Computed values

[rSCAN] orthorhombic Sn3GeO8 (Immm), (010) surface, slab thickness = 9.9 Å (remark: doubtful: it includes the strain energy of another functional's geometry): surface energy = 1.35 J/m^2
[HSE] SrCu2As2, (100) surface slab, about 11 Å thick, orientation given in the ordered crystal's axes, with nickel in place of the outermost copper: DOS within ~0.2 eV of E_F = 0.367 states/eV per atom